Calculated properties

Q: What does DFT-r2SCAN give for AuGe2IrLa [No. 129]?
A: The permittivity at 633 nm (ε1) is -2.2 and the permittivity at 633 nm (ε2) is 12.

Task: estimate the DFT-r2SCAN result for Ca2Cu4Ga3Pd [No. 115].
Answer: permittivity at 633 nm (ε1) -13 and permittivity at 633 nm (ε2) 8.8